First-principles data

We ran r2SCAN on W3RuIr2 [P4/mmm] and found that its bulk modulus B is 349 GPa.